Formula & Symmetry & Functional & Energy of formation [eV per atom] \\
\hline
Ag$_{12}$AuIn$_3$ & No. 123 & SevenNet-l3i5 (machine-learned potential) & 0.0 \\